Simulation summary

At the HSE06 on r²SCAN geometries level, a Ga atom (bonded to 5 O; to 4 O without the defect; 3.92 Å from the defect) at an O vacancy holding two H (charge 0; as two H on metals; the missing O was bonded to 2 In and 1 Ga; nearest metals Ga at 1.7 Å, In at 2.0 Å, In at 2.4 Å, Ga at 3.3 Å and Zn at 3.8 Å) in a-InGaZnO4 at a low density of 4.75 g/cm³ (remark: such values missed their lab check; a learned potential made the glass) shows a ⁷¹Ga C_Q of 10.3 MHz.